Computed values

Compound; Case; Theory; Remark; Result
SiH₃Br* → SiH₃* + Br* on the Si-terminated (101̄1) surface of hexagonal MoSi₂; -; harmonic transition-state theory on RPBE//rev-vdW-DF2; "the surface itself rearranges; the saddle is mainly another motion than the bond's breaking; further bonds break past the saddle"; log10(k_rev/s⁻¹) at 300 °C, per site at unit coverages 4.1
the reaction SiH2OC(CH3)(CHC(CH3)(O))* → acac* + SiH2* on Ru(10-11); acac: acetylacetonate; harmonic transition-state theory on RPBE//rev-vdW-DF2; "the barrier may be too low, as DFT didn't follow the whole path; a reactant or product has no intact minimum"; log10(k_rev/s⁻¹) at 300 °C, per site at unit coverages 7.1
splitting of surface-bound MoO((CH₃)₃CN) into surface-bound MoO and (CH₃)₃CN fragments on the (110) face of molybdenum; -; harmonic transition-state theory on optB88-vdW//rev-vdW-DF2; "the same calculation in rev-vdW-DF2 missed its lab check on barriers; no saddle, and the path may rise further"; log10(k_rev/s⁻¹) at 300 °C, per site at unit coverages 10.5
surface step cyclo[CH(SiH₂)CHCHCHCH]* → (Cp)* + SiH₂* on the Si-terminated C54-TiSi₂(111) surface; -; harmonic transition-state theory on r²SCAN+rVV10//rev-vdW-DF2; "the same calculation in rev-vdW-DF2 missed its lab check on barriers; the surface itself rearranges"; log10(k_rev/s⁻¹) at 300 °C, per site at unit coverages 6.0
reaction Rh(EtCp)(chd)* + O* → Rh(cyclo[CH2CHCHCHCHCH])(EtCp)* + OH* on Rh(211); chd: 1,3-cyclohexadiene; harmonic transition-state theory on optB88-vdW//rev-vdW-DF2; "the same calculation in rev-vdW-DF2 missed its lab check on barriers; a bond is so stretched that an adsorbate may be little more than its pieces; the barrier may be too low, as DFT didn't follow the whole path; a much lower path may exist"; log10(k_rev/s⁻¹) at 300 °C, per site at unit coverages -16.0
reaction Ru(EtCp)2* → Ru(cyclo[C(CHCH3)CHCHCHCH])(EtCp)* + H* on Al-terminated RuAl(100); -; harmonic transition-state theory on optB88-vdW//rev-vdW-DF2; "the same calculation in rev-vdW-DF2 missed its lab check on barriers; a bond is so stretched that an adsorbate may be little more than its pieces"; log10(k_rev/s⁻¹) at 300 °C, per site at unit coverages -7.9
the reaction SiH3F* → SiH3* + F* on Ni/Si-terminated NiSi(111); -; harmonic transition-state theory on RPBE//rev-vdW-DF2; -; "log10(k_rev/s⁻¹) at 300 °C, per site at unit coverages -5.4; log10 of the fraction of gas-phase collisions with the surface that lead to reaction at 300 °C -11.5"
Al(CH₃)₃Cl* + Ti(CH₃)Cl₂* ⟶ Ti(CH₃)₂Cl₂* + Al(CH₃)₂Cl* step at the Al-terminated γ-TiAl (110) slab; -; harmonic transition-state theory on RPBE//rev-vdW-DF2; "the saddle is only one stage's, and another may be higher; DFT didn't follow the whole path"; log10(k_rev/s⁻¹) at 300 °C, per site at unit coverages 6.1
CoH(PF₂)(PF₃)* → CoH(PF₃)* + PF₂* on Al/Co-terminated CoAl(110); -; harmonic transition-state theory on r²SCAN+rVV10//rev-vdW-DF2; "the same calculation in rev-vdW-DF2 missed its lab check on barriers; a ligand is bound by another atom than usual; the energy of spin polarization is rev-vdW-DF2's; the program warned about an electronic state; may be too high, as its change with spin is borrowed; the slab's lower magnetic state isn't used"; log10(k_rev/s⁻¹) at 300 °C, per site at unit coverages 5.2